- amorphous HfO2 surface with an OH density of 6.7 nm⁻², reaction O-H* + AlMe2(OiPr) → O-AlMe(OiPr)* + CH4 (AlMe2(OiPr) = isopropoxodimethylaluminium), A = 1.19 nm² per cell: rev-vdW-DF2//r2SCAN+rVV10 (remark: not checked against measurements; one patch of a glass that a learned potential made) E(adsorbed products) − E(separated reactants) -3.10 eV, overall reaction energy, separated reactants to separated products -2.88 eV, overall energy change from isolated reactants to isolated products (with annealing of the surface) -3.16 eV, energy of desorption of the volatile product 0.22 eV
- O-adsorbed NiAl(110) (θ = 13.0 O/nm², initially adsorbate-free surface), removal of one surface atom as AlO(g), surface area of 0.92 nm² per cell: rev-vdW-DF2//r2SCAN+rVV10 (remark: not checked against measurements; a rebuilt layer, which a real surface needn't reach; an upper bound; r2SCAN+rVV10's magnetism here may be an artefact) lowest-energy removal cost among the sites examined, any ligands taken off the surface 6.95 eV
- initially clean rutile TiO2(110) with 2.6 O atoms per nm² each replaced by 2 Cl atoms, surface area of 1.15 nm² per cell: rev-vdW-DF2//r2SCAN+rVV10 (remark: a rebuilt layer, which a real surface needn't reach; sensitive to the slab's thickness) vacuum level shift relative to the unmodified surface, referenced to the electrostatic potential deep in the slab 0.82 eV
- amorphous SiO2 surface with an OH density of 4.1 nm⁻², reaction O-H* + MoCl5 → O-MoCl4* + HCl at a full inhibitor layer of trimethoxy(phenyl)silane (bound by SiPh(OMe)3 + H* → SiC8H11O2* + CH4O; 2.1 per nm²), less one molecule per cell,, 1.45 nm² supercell, gas pressure 10 Pa: transition-state theory on r2SCAN+rVV10 (remark: not checked against measurements; one patch of a glass that a learned potential made; the reference layer relaxed to a lower form; the slab has a lower form; with estimated vibrations) log10 of net reaction events per site per second at 250 °C, disregarding competing reactions -0.8, log10 of net reaction events per site per second at 400 °C, disregarding competing reactions -0.7, log10 of net reaction events per site per second at 550 °C, disregarding competing reactions -0.7
- clean Ru(0001) surface, reaction Ru(tmm)(CO)3 → C7H5O3Ru* + H* (by C-H scission; Ru(tmm)(CO)3 = tricarbonyl(trimethylenemethane)ruthenium) at a full inhibitor layer of acetic acid (bound by AcOH → C2H3O2* + ½ H2; 7.6 per nm²), less one molecule per cell,, A = 1.57 nm² per cell: r2SCAN+rVV10 C–H distance of the forming or breaking bond in the activated complex 1.56 Å, H–Ru distance of the forming or breaking bond in the activated complex 1.62 Å, C–Ru distance of the forming or breaking bond in the activated complex 2.08 Å
- diamond cubic Si (space group Fd-3m), interstitial F next to interstitial O, charge 0, spin 1/2, about Cs symmetry, nucleus: Si with 4 Si at 2.31 to 2.36 Å, 2.31 Å from the atom with the most spin, mean of 2 alike: PBEsol on HSE06 geometries (remark: this charge is never the stable one; the isotropic part lacks core polarization) ²⁹Si Fermi contact term -37.1 MHz, anisotropic ²⁹Si hyperfine constant b (A∥ = a + 2b) -0.51 MHz
- GaAs, N-vacancy pair (N_As–V_Ga), charge -2, spin 1/2, about C1 symmetry, nucleus: N with 3 Ga at 1.92 Å, part of the defect, 4.27 Å from the atom with the most spin: r2SCAN on HSE06 geometries (remark: in a test radical the isotropic part was over 25% off the all-electron value) ¹⁴N Fermi contact hyperfine constant 0.20 MHz, axial part b of the ¹⁴N hyperfine interaction (A∥ = a_iso + 2b) 0.17 MHz
- otherwise bare GaN(10-10), reaction NH2* + H* → NH* + H2(g) (elimination from an adsorbed fragment; the group's H leaves with the other site's H, and its N atom bonds to that site) at two bonded surface atoms (Ga-NH2 and N-H), A = 1.32 nm² per surface cell: ωB97M-V//r2SCAN+rVV10 (remark: not checked against measurements) energy change of reaction, final state = separated products 3.99 eV
- InP, O-vacancy pair (O_P–V_In), most stable geometry for each charge state: HSE (-/2-) level relative to the valence band maximum 0.68 eV, rate of change with pressure of ET − EV for the (-1/-2) level -32 meV/GPa, d(EC − ET)/dp, -1/-2 level 120 meV/GPa
- tetragonal (P42/nmc) Hf0.5Zr0.5O2 with Ga on 12.5% of the cation sites and compensating vacancies on 3.12% of the O sites, clamped to the polar phase's (111) plane at -2% biaxial strain, in its own lowest orientation, one quasi-random Hf14Zr14Ga4O62 cell: r2SCAN+rVV10 (remark: not checked against measurements; the tetragonal cell is distorted, and is tetragonal only on average) computed bandgap energy (counting any defect levels) 4.33 eV
- N2 surface species on ScSi(010) with Sc and Si in the topmost layer (axis lengths c < a < b): RPBE//rev-vdW-DF2 (remark: the same calculation in rev-vdW-DF2 missed its lab check) adsorption energy ΔE_ads (exothermic negative) -0.24 eV, reaction energy of formation from gaseous NH3 and gaseous H2 1.37 eV
- amorphous mixed oxide of indium, gallium and zinc in the atomic proportions 1:1:2, O atom (bonded to 3 In and 1 Zn; to 2 In and 2 Zn without the defect; 3.59 Å from the defect) at an O vacancy (charge +2; the missing O was bonded to 3 In and 1 Zn; nearest metals In at 2.1 Å, In at 2.2 Å, Zn at 2.4 Å, In at 2.8 Å and Zn at 3.5 Å): r²SCAN (remark: such values missed their lab check; a learned potential made the glass; includes a lasting rearrangement of the glass) ¹⁷O quadrupolar coupling constant C_Q 2.16 MHz, quadrupole asymmetry parameter η 0.34